{"formula": "Ba4HfSn2RuO12", "sg": "R-3m", "xc": "GGA-PBEsol", "formation energy per atom [eV per atom]": -2.49}